| Formula | Space group | Theory | Remark | Result |
|---|---|---|---|---|
| Cs2AuCl | R-3m | vdW-DF2 | doubtful | harmonic average of the effective mass of holes over crystal directions 3.211 m_e |
| Cu6SnWSeS7 | R3m | PBEsol | - | harmonic average of the effective mass of holes over crystal directions 0.296 m_e; isotropic shear modulus μ (Hill approximation) 24.00 GPa; VRH Young's modulus 64.02 GPa; maximum zone-centre phonon frequency ω_max of the modelled cell 435.4 cm^-1; mixing enthalpy with respect to F-43m Cu6SnWSe8 and F-43m Cu6SnWS8 0.780 meV/atom; Hill-averaged Poisson ratio 0.334 |
| barium thioaluminate | Cccm | PBEsol | - | harmonic average of the effective mass of holes over crystal directions 0.788 m_e; isotropic shear modulus μ (Hill approximation) 20.01 GPa; VRH Young's modulus 50.68 GPa; Hill-averaged Poisson ratio 0.267; longitudinal wave speed cL in a polycrystal 4.535 km s⁻¹ |
| K2LiScI2Br4 | I4/m | PBEsol | - | harmonic average of the effective mass of holes over crystal directions 1.701 m_e; isotropic shear modulus μ (Hill approximation) 10.52 GPa; VRH Young's modulus 26.82 GPa; single-crystal elastic constant C11 36.83 GPa; single-crystal elastic constant C12 10.55 GPa; single-crystal elastic constant C13 12.11 GPa |